La$_2$Si$_2$O$_7$ glass, reaction Si-O + H2O → Si-OH + H-O of one molecule with one Si-O bond, at the bond with the lowest transition state found; r2SCAN+rVV10 (remark: barely checked against measurements; a learned potential made the glass; probably about 0.2 eV too low, to judge by coupled cluster on molecules; the search is unsure in glasses with a metal; the attacked bond doesn't fully break; includes the molecule's move from another atom, where it may react more easily); activation energy relative to the molecule's lowest-energy state next to the bond: 0.49 eV
α-quartz SiO$_2$(0001) with a silanol number of 9.7 OH/nm² (all geminal), etch step (*O)SiCl3 + HCl(g) + H2O(g) → *OH + H2O(g) + SiCl4(g) (HCl breaking the last Si-O back bond, with H2O as the proton's relay; once the site has reacted with 1 HCl), 1.44 nm² cell; HSE06-D3(BJ)//r2SCAN+rVV10 with a ωB97M-V cluster correction (remark: r2SCAN+rVV10 missed its lab check on barriers; a lower adsorbed state, with the proton already passed, may exist); energy barrier from the adsorbed reactants to the transition state: 1.28 eV
pristine Mo(110), reaction Hacac → C5H7O2* + H* (by C-H scission; Hacac = acetylacetone (enol)), 1.12 nm² cell; rev-vdW-DF2//r2SCAN+rVV10 (remark: r2SCAN+rVV10 missed its lab check on barriers); E$_a$ from the adsorbed state: 0.19 eV; energy of the transition state with respect to the separated reactants: -2.35 eV
Si(111) with a monolayer of H (one on each outermost Si atom), etch step (*Si)SiHCl2 → *SiH + SiCl2(g) (SiCl2 leaving), 1.15 nm² cell; HSE06-D3(BJ)//r2SCAN+rVV10 with a ωB97M-V cluster correction (remark: r2SCAN+rVV10 missed its lab check on barriers); activation energy E$_a$: 2.07 eV; transition-state energy relative to the adsorbed products: 0.62 eV; overall E$_a$ (max. rise from any state to a later one, incl. desorption): 2.07 eV
amorphous HfO$_2$ with 6.7×10¹⁴ OH/cm², reaction O-H* + RuCp2 → O-Ru(C5H5)* + CpH (RuCp2 = bis(cyclopentadienyl)ruthenium), 1.19 nm² cell; r2SCAN+rVV10 (remark: this method missed its lab check on barriers; one patch of a glass that a learned potential made); E$_a$ from the adsorbed state: 2.12 eV; energy of the transition state with respect to the separated reactants: 1.04 eV
otherwise H-covered Ge(001) with a (2×1) reconstruction, reaction Si3H8(g) → Si2H5* + SiH3* (dissociative adsorption) at the two atoms of one dimer (bare Ge and bare Ge), 2.56 nm² cell; rev-vdW-DF2//r2SCAN+rVV10 (remark: r2SCAN+rVV10 missed its lab check on barriers; one fragment hasn't reached its own site); activation barrier from the adsorbed state: 0.34 eV; E$_{TS}$ − E(separated reactants): -0.14 eV; overall activation energy, largest rise from any state to a later one: 0.34 eV
β-Si$_3$N$_4$(0001) surface terminated with 6.0 OH nm⁻² and 6.0 NH nm⁻², reaction N-H* + HfI4 → N-HfI3* + HI, 1.50 nm² cell; optB88-vdW//r2SCAN+rVV10 (remark: r2SCAN+rVV10 missed its lab check on barriers; includes a surface proton's move; other bonds change too; the saddle may be that of another motion; the slab has a lower form); E$_a$ from the adsorbed state: 2.27 eV
H-covered AlN(000-1), reaction SiH4(g) + H* → SiH3* + H2(g) (exchange with a surface group; the molecule's H atom bonds to the surface group's H atom, and the rest of the molecule stays on the surface) at a surface N atom, H on three top atoms in four, 1.00 nm² cell; RPBE//r2SCAN+rVV10 (remark: not checked against measurements); activation barrier from the adsorbed state: 1.01 eV; E$_{TS}$ − E(separated reactants): 1.09 eV; barrier for the back reaction of the adsorbed products: 0.89 eV; effective energy barrier including the desorption step (largest climb from any state to any later state): 1.09 eV